First-principles data

We ran r²SCAN on AgNa5O4F2 in C2/m (spin-unpolarized) and found that its volumetric mass density is 3.57 g/cm³, its cohesive energy per atom is 3.23 eV/atom and its DOS at the Fermi level is 1.705 per eV per atom.

When Ca2NCl (calcium nitride chloride) in R-3m is calculated with r²SCAN, the volumetric mass density is 2.84 g/cm³, the signed distance to the hull of all other phases (positive above) is -135 meV/atom and the cohesive energy per atom is 4.39 eV/atom.